Calculated properties

amorphous InGaZnO₄, O atom (bonded to 1 In, 1 Ga and 2 Zn; 3.15 Å from the defect) at interstitial H (charge -1; as H on metal; nearest metals Ga at 1.6 Å, Zn at 1.7 Å, In at 2.9 Å, Zn at 3.0 Å and Zn at 3.5 Å)
functional: DFT (r2SCAN)
remark: such values missed their lab check; a learned potential made the glass; usually not the lowest form at this charge; includes a lasting rearrangement of the glass
¹⁷O quadrupolar coupling constant C_Q: -2.41 MHz
electric-field-gradient (EFG) asymmetry η: 0.51